{"formula": "rhombohedral Ca-Pd compound Ca3Pd2", "sg": "R-3, #148", "case": "neutral B interstitial, 30-atom simulation cell, Pd-rich chemical potentials", "xc": "PET-MAD-S 1.6 (machine-learned potential)", "E_f [eV]": 1.26}
{"formula": "rhombohedral Hf2Ta3V2C7 (hafnium tantalum vanadium carbide)", "sg": "R3m, #160", "case": "P-for-C substitution (site 3 of 7), 4.76% P-doped", "xc": "r2SCAN meta-GGA", "D(E) averaged from about 0.4 eV below to about 0.4 eV above EF [states/eV per atom]": 0.315}
{"formula": "AuCu3", "sg": "Pmmm", "case": "neutral Au-on-Cu antisite (next to 4 Au and 8 Cu), 32-atom cell, Au-rich", "xc": "r2SCAN meta-GGA", "E_f [eV]": 0.15}
{"formula": "tetragonal Fe-Ir-Ga compound FeIr3Ga2", "sg": "P4/mmm, #123", "xc": "optB88-vdW", "D(E) averaged from about 0.2 eV below to about 0.2 eV above EF [states/eV per atom]": 0.493, "spin polarization near the Fermi level [%]": -51.09, "largest local spin magnetic moment μ_spin [Bohr magnetons]": 2.992}
{"formula": "triclinic ZnCrPO5", "sg": "P-1, #2", "xc": "mBEEF", "largest local spin magnetic moment μ_spin [Bohr magnetons]": 2.848}
{"formula": "orthorhombic Ca-Cu-Zn compound Ca2Cu3Zn", "sg": "Fmmm, #69", "case": "neutral Zn-on-Cu antisite (site 1 of 2), supercell size: 36 atoms", "xc": "BEEF-vdW", "D(E) averaged from about 0.4 eV below to about 0.4 eV above EF [states/eV per atom]": 0.470}
{"formula": "orthorhombic LaFe2PN", "sg": "Cmcm, #63", "case": "(100) facet, 5.6 Å thin film", "xc": "HSE06 hybrid DFT", "remark": "doubtful: it includes the strain energy of another functional's geometry", "surface energy per unit area [J m-2]": 1.61}
{"formula": "Ca2Pt3PdAl4", "sg": "P-4m2", "case": "Ag substituting for Pt (4-fold site), 1 in 12", "xc": "GGA-PBEsol", "substitution energy [eV]": 1.78}
{"formula": "monoclinic NbVO5 (niobium vanadium oxide)", "sg": "P21/m, #11", "case": "(010) facet, 9.2 Å thin film", "xc": "N12", "remark": "doubtful: it includes the strain energy of another functional's geometry", "surface energy per unit area [J m-2]": 0.64}
{"formula": "orthorhombic V-Cr-Pt compound VCr2Pt8", "sg": "Immm, #71", "case": "(001) facet, 17.3 Å thin film", "xc": "GGA-PBEsol", "net magnetization [μ_B/atom]": 0.47}
{"formula": "tetragonal Hg2GeTe4", "sg": "I-4, #82", "case": "Au-for-Hg substitution (site 2 of 2), 1 of 10 replaced", "xc": "GGA-PBEsol", "substitution energy [eV]": 0.50}
{"formula": "Pt4PdZn5", "sg": "P4/mmm", "case": "(110) surface, 4.0 Å film", "xc": "r²SCAN+SOC", "remark": "doubtful: it includes the strain energy of another functional's geometry", "surface energy per unit area [J m-2]": 1.73}